First-principles data

amorphous SiO2 with 4.1 OH per nm², C atom (in C2H5Ga; bonded to 3 H and C) of the adsorbed product of the step O-H* + O-GaEt2* → (O)2GaEt* + C2H6 (earlier: GaEt3 binds at O-H and loses Et as C2H6), coverage 0.69 per nm² by HSE06 ΔSCF on r²SCAN+rVV10 geometries (remark: not checked against measurements; one small patch, and a learned potential made the glass; the surface is metastable, as it has a lower form; the product may have lower forms) -> core-level C 1s binding-energy shift (relative to C bonded to 3 H and C in gaseous GaEt3) 0.19 eV